First-principles data

| crystal | space group | functional | remark | result |
|---|---|---|---|---|
| GdIr2 | Fd-3m | AM05 | - | site-resolved spin magnetic moment of Gd 6.96 μ_B |
| half-Heusler MnIrSn | - | MS2 | in its own antiferromagnetic order | net magnetization 0.00 μB per atom |